First-principles data

Sr3Hf2O7 (Ccce), holes; r²SCAN+SOC; peak thermoelectric power factor per relaxation time at 300 K 10 ×10¹⁰ W/(m K² s); peak thermoelectric power factor per relaxation time at 600 K 21 ×10¹⁰ W/(m K² s); peak thermoelectric power factor per relaxation time at 900 K 25 ×10¹⁰ W/(m K² s)
GdSi on InAlP2(110); r²SCAN with HSE06 band edges (remark: this method failed a lab check: a barrier's change between two contacts on one III–V crystal; this method failed a lab check: a barrier's change between two nitrides or other such compounds on Si or Ge; 4f levels left out); electron Schottky barrier 1.02 eV; hole Schottky barrier 1.21 eV
a-AsSbSe (atomic ratio As:Sb:Se = 6:30:64); r²SCAN+rVV10; average CN 2.420
Ca6GaN5 (P6_3/mcm, no. 193), missing Ca atom, growth conditions most conducive to defect formation; r²SCAN with HSE06 band edges; ΔEf(q = 0) with the Fermi energy at the VBM 3.71 eV
wolframite-type gallium orthotantalate (P2/c, no. 13), substitutional vanadium on the Ta site; r²SCAN with HSE06 band edges (remark: further charges may be stable); trap level Et − Ev (4+/3+) 0.46 eV
Sr2Ni4InAs3 (P-4m2, no. 115); r2SCAN; stiffness coefficient c44 42.7 GPa
V3Ni5 (Cmmm, no. 65); r²SCAN+SOC; magnetic anisotropy constant K 0.0038 MJ/m³; E_MAE 0.0011 meV per magnetic atom
cubic double perovskite Ba2ScTaO6, substitutional La on the Ba site, growth conditions most conducive to defect formation; r²SCAN with HSE06 band edges (remark: further charges may be stable); ΔEf(q = +1) with the Fermi energy at the VBM -3.62 eV
Sr2CaSe3 (P-3m1), holes; HSE06+SOC; Seebeck coefficient at 300 K and a carrier concentration of 1e+21 cm⁻³ 33 μV K⁻¹
P-31m CdAs2O6(10-10) on I-43d Bi4Ge3O12(100); r²SCAN+rVV10 with HSE06 band edges (remark: this method missed its lab check); electron barrier from Bi4Ge3O12 into CdAs2O6 -1.50 eV
Y3Cu2Au (P4/mmm, no. 123), 197Au Mössbauer spectrum; r2SCAN; QS(Au) -0.75 mm/s; EFG tensor eigenvalue Vzz for Au -7.08 ×10²¹ V/m²; (Vxx − Vyy)/Vzz at the Au site 0.00
Y2CoIrAl4 (Amm2, no. 38), 193Ir Mössbauer spectrum; r2SCAN; QS(Ir) 1.09 mm/s; EFG tensor eigenvalue Vzz for Ir 7.04 ×10²¹ V/m²; (Vxx − Vyy)/Vzz at the Ir site 0.17